First-principles data

Task: estimate the DFT (r2SCAN) result for Li₈S₃O in Pm3̄m (+2.25% biaxial strain parallel to (001)) (remark: doubtful).
Answer: harmonic average of the effective mass of holes over crystal directions 0.826 m_0

Q: What does DFT-PBEsol give for CsKPb2Cl6 in P4/mmm?
A: The harmonic average of the effective mass of holes over crystal directions is 0.177 m_0.

Task: estimate the optB88-vdW result for MgSnS₂ in P4/nmm (at 2 gigapascals).
Answer: harmonic average of the effective mass of holes over crystal directions 0.923 m_0

Task: estimate the rev-vdW-DF2 result for CsScCl₄ in P4₂/nmc (+2% biaxial strain parallel to (001)).
Answer: harmonic average of the effective mass of holes over crystal directions 2.130 m_0

Q: What does DFT-PBEsol give for Ba2ZrPbO6 in I4/m (+0.8% biaxial strain in the (001) plane) (remark: doubtful)?
A: The harmonic average of the effective mass of holes over crystal directions is 2.502 m_0.

Q: What does DFT (r2SCAN) give for thallium arsenic selenide (Tl₃AsSe₃) in R3m?
A: The harmonic average of the effective mass of holes over crystal directions is 0.445 m_0.

Task: estimate the PBE+D3(BJ) result for AlB₃N₄ in Imm2 (remark: doubtful).
Answer: harmonic average of the effective mass of holes over crystal directions 1.135 m_0

Task: estimate the DFT-PBEsol result for MgS in P63mc.
Answer: harmonic average of the effective mass of holes over crystal directions 0.746 m_0

Task: estimate the DFT (LDA) result for Li₄PbSe₂I₂ in P4/mmm.
Answer: harmonic average of the effective mass of holes over crystal directions 0.961 m_0

Task: estimate the DFT-PBE result for strontiofluorite (strontium fluoride) (+1% biaxial strain parallel to (001)).
Answer: harmonic average of the effective mass of holes over crystal directions 2.265 m_0, strain energy Es 1.288 meV/atom and avg. in-plane stress (+ = tension) 1.257 GPa

Q: What does DFT (r2SCAN) give for In₂Ga₃AsN₄ in P1 (uniaxial [001] strain of +2.4%)?
A: The harmonic average of the effective mass of holes over crystal directions is 0.171 m_0.

Task: estimate the optB88-vdW result for Sn₃GeSi₂N₈ in Pm (uniaxial [010] strain of -0.75%) (remark: doubtful).
Answer: harmonic average of the effective mass of holes over crystal directions 1.528 m_0